Computed values

According to r2SCAN meta-GGA, an O atom (bonded to 3 In and 1 Ga; 3.33 Å from the defect) at an O vacancy holding two H (charge 0; as two H on metals; the missing O was bonded to 3 In and 1 Zn; nearest metals In at 2.0 Å, In at 2.2 Å, In at 2.3 Å, Zn at 3.1 Å and Ga at 3.6 Å) in amorphous In-Ga-Zn oxide (In:Ga:Zn = 2:1:1) (remark: not checked against measurements; a learned potential made the glass; with the core hole its sign may differ) has an O 1s BE shift (initial state only) vs. mean O BE of the defect-free film of 0.36 eV and an initial-state O 1s core-level binding energy shift relative to the same atom in the defect-free structure of 0.15 eV. At the r2SCAN meta-GGA level, an O atom (bonded to 2 In and 1 Ga; 2.86 Å from the defect) at an O vacancy holding one H (charge +1; as H on metal; the missing O was bonded to 2 In and 1 Ga; nearest metals In at 2.0 Å, Ga at 2.0 Å, In at 2.1 Å, Ga at 3.0 Å and In at 3.5 Å) in amorphous InGaZnO4 of low density (5.24 g/cm³) (remark: not checked against measurements; a learned potential made the glass; without the cell's charged background, about 0.2 eV higher per unit of positive charge; with the core hole its sign may differ) shows an O 1s BE shift (initial state only) vs. mean O BE of the defect-free film of 0.51 eV and an initial-state O 1s core-level binding energy shift relative to the same atom in the defect-free structure of 0.05 eV. At the r2SCAN meta-GGA level, an O atom (bonded to 2 Ga and 1 Zn; 1.71 Å from the defect) at interstitial H (charge -1; as a hydroxyl; nearest metals Zn at 2.4 Å, Zn at 2.5 Å, Zn at 2.6 Å, Zn at 2.8 Å and Ga at 2.8 Å) in amorphous Ga-Zn-O with Ga:Zn = 2:1 (remark: not checked against measurements; a learned potential made the glass; metals trap two of the electrons, and in HSE06 such forms are almost never as stable as charge +1; includes a lasting rearrangement of the glass; without the cell's charged background, about 0.2 eV higher per unit of positive charge; with the core hole its sign may differ) shows an O 1s BE shift (initial state only) vs. mean O BE of the defect-free film of -0.12 eV and an initial-state O 1s core-level binding energy shift relative to the same atom in the defect-free structure of 0.45 eV. According to r2SCAN meta-GGA, an O atom (bonded to 2 In and 2 Ga; 3.11 Å from the defect) at an O vacancy holding two H (charge +2; as one H on metal and a hydroxyl; the missing O was bonded to 1 In and 2 Ga; nearest metals In at 2.0 Å, Ga at 2.2 Å, Ga at 2.2 Å, Ga at 3.2 Å and In at 3.3 Å) in amorphous In-Ga oxide (In:Ga = 1:1) (remark: not checked against measurements; a learned potential made the glass; the structure isn't a minimum in HSE06; without the cell's charged background, about 0.2 eV higher per unit of positive charge; with the core hole its sign may differ) has an O 1s BE shift (initial state only) vs. mean O BE of the defect-free film of 0.34 eV and an initial-state O 1s core-level binding energy shift relative to the same atom in the defect-free structure of 0.37 eV. According to r2SCAN meta-GGA, an O atom (bonded to 1 In, 1 Ga and 2 Zn; to 1 Ga and 2 Zn without the defect; 2.69 Å from the defect) at interstitial H (charge -1; as a hydroxyl; nearest metals Zn at 2.3 Å, Ga at 2.3 Å, Zn at 2.6 Å, Zn at 2.7 Å and In at 2.7 Å) in amorphous In-Ga-Zn oxide (In:Ga:Zn = 4:2:3) (remark: not checked against measurements; a learned potential made the glass; metals trap two of the electrons, and in HSE06 such forms are almost never as stable as charge +1; without the cell's charged background, about 0.2 eV higher per unit of positive charge; with the core hole its sign may differ) has an O 1s BE shift (initial state only) vs. mean O BE of the defect-free film of -0.27 eV and an initial-state O 1s core-level binding energy shift relative to the same atom in the defect-free structure of 0.14 eV. At the r2SCAN meta-GGA level, an O atom (bonded to 2 Ga and 1 Zn; 3.89 Å from the defect) at interstitial H (charge -1; as a hydroxyl; nearest metals Ga at 2.5 Å, Ga at 2.5 Å, Zn at 2.5 Å, Zn at 2.6 Å and Zn at 2.8 Å) in amorphous Ga-Zn-O with Ga:Zn = 1:1 (remark: not checked against measurements; a learned potential made the glass; metals trap two of the electrons, and in HSE06 such forms are almost never as stable as charge +1; without the cell's charged background, about 0.2 eV higher per unit of positive charge; with the core hole its sign may differ) shows an O 1s BE shift (initial state only) vs. mean O BE of the defect-free film of -0.01 eV and an initial-state O 1s core-level binding energy shift relative to the same atom in the defect-free structure of -0.09 eV. At the r2SCAN meta-GGA level, an O atom (bonded to 4 In; to 3 In without the defect; 3.46 Å from the defect) at an O vacancy (charge +2; the missing O was bonded to 4 In; nearest metals In at 2.1 Å, In at 2.2 Å, In at 2.3 Å, In at 2.7 Å and In at 3.5 Å) in a-In$_{2}$O$_{3}$ (remark: not checked against measurements; a learned potential made the glass; the structure isn't a minimum in HSE06; includes a lasting rearrangement of the glass; without the cell's charged background, about 0.2 eV higher per unit of positive charge; with the core hole its sign may differ) shows an O 1s BE shift (initial state only) vs. mean O BE of the defect-free film of -0.05 eV and an initial-state O 1s core-level binding energy shift relative to the same atom in the defect-free structure of 0.48 eV. According to r2SCAN meta-GGA, an O atom (bonded to 3 In and 1 Ga; 3.95 Å from the defect) at interstitial H (charge -1; as a hydroxyl; nearest metals Ga at 2.4 Å, Ga at 2.6 Å, Zn at 2.6 Å, In at 2.7 Å and In at 2.8 Å) in amorphous oxide with a metal composition of In:Ga:Zn = 5:1:3 (remark: not checked against measurements; a learned potential made the glass; it may ionize in a larger cell; metals trap two of the electrons, and in HSE06 such forms are almost never as stable as charge +1; includes a lasting rearrangement of the glass; without the cell's charged background, about 0.2 eV higher per unit of positive charge; with the core hole its sign may differ) has an O 1s BE shift (initial state only) vs. mean O BE of the defect-free film of 0.43 eV and an initial-state O 1s core-level binding energy shift relative to the same atom in the defect-free structure of 0.15 eV. At the r2SCAN meta-GGA level, an O atom (bonded to 1 In, 1 Ga and 2 Zn; 2.80 Å from the defect) at an O vacancy (charge +2; the missing O was bonded to 1 In, 1 Ga and 1 Zn; nearest metals In at 2.2 Å, Zn at 2.3 Å, Ga at 2.8 Å, Zn at 3.1 Å and Zn at 3.4 Å) in amorphous In-Ga-Zn oxide (In:Ga:Zn = 1:1:4) (remark: not checked against measurements; a learned potential made the glass; without the cell's charged background, about 0.2 eV higher per unit of positive charge; with the core hole its sign may differ) shows an O 1s BE shift (initial state only) vs. mean O BE of the defect-free film of 1.05 eV and an initial-state O 1s core-level binding energy shift relative to the same atom in the defect-free structure of 0.36 eV. According to r2SCAN meta-GGA, an O atom (bonded to 1 In, 1 Ga and 2 Zn; 3.68 Å from the defect) at an O vacancy holding two H (charge +2; as one H on metal and a hydroxyl; the missing O was bonded to 2 Ga and 1 Zn; nearest metals Ga at 1.7 Å, Zn at 1.9 Å, Ga at 2.5 Å, Ga at 3.1 Å and In at 3.5 Å) in amorphous oxide with a metal composition of In:Ga:Zn = 1:3:2 (remark: not checked against measurements; a learned potential made the glass; without the cell's charged background, about 0.2 eV higher per unit of positive charge; with the core hole its sign may differ) has an O 1s BE shift (initial state only) vs. mean O BE of the defect-free film of 0.70 eV and an initial-state O 1s core-level binding energy shift relative to the same atom in the defect-free structure of 0.44 eV. At the r2SCAN meta-GGA level, an O atom (neighbours Ga at 1.87 Å (which has 4 O), Zn at 1.97 Å (4 O), Zn at 2.02 Å (4 O), Zn at 2.05 Å (4 O); 3.07 Å from the defect) at an O vacancy holding one H (charge +1; as H on metal; the missing O was bonded to 4 Zn; nearest metals Zn at 1.8 Å, Zn at 2.0 Å, Zn at 2.5 Å, Zn at 3.0 Å and Ga at 3.0 Å) in amorphous Ga-Zn-O with Ga:Zn = 1:2 (remark: not checked against measurements; a learned potential made the glass; without the cell's charged background, about 0.2 eV higher per unit of positive charge; with the core hole its sign may differ) shows an O 1s BE shift (initial state only) vs. mean O BE of the defect-free film of 0.46 eV and an initial-state O 1s core-level binding energy shift relative to the same atom in the defect-free structure of 0.64 eV. At the r2SCAN meta-GGA level, an O atom (bonded to 1 In, 1 Ga and 2 Zn; 2.85 Å from the defect) at an O vacancy (charge +2; the missing O was bonded to 1 In, 1 Ga and 2 Zn; nearest metals Zn at 2.0 Å, Zn at 2.3 Å, In at 2.6 Å, Ga at 2.6 Å and In at 3.3 Å) in amorphous oxide with a metal composition of In:Ga:Zn = 3:1:2 (remark: not checked against measurements; a learned potential made the glass; without the cell's charged background, about 0.2 eV higher per unit of positive charge; with the core hole its sign may differ) shows an O 1s BE shift (initial state only) vs. mean O BE of the defect-free film of 0.78 eV and an initial-state O 1s core-level binding energy shift relative to the same atom in the defect-free structure of 0.17 eV.